Crystal, Symmetry, Functional, Result
lanthanum scandium sulfide (LaScS₂), P4/mmm, HISS, C13 30.38 GPa; C33 223.8 GPa; C44 21.91 GPa; Poisson's ratio from the Hill-averaged bulk and shear moduli 0.310; polycrystalline longitudinal elastic wave velocity v_l 5.632 km s⁻¹; polycrystalline shear wave velocity 2.955 km s⁻¹
scandium gold antimonide (ScAu₂Sb), P4/mmm, DFT-PBEsol, C13 101.0 GPa; C33 134.5 GPa; C44 32.01 GPa; Drude plasma energy ħω_p averaged over directions 5.450 eV; ω_p (basal plane) 5.143 eV; intraband plasma frequency ω_p (E ∥ c) 6.015 eV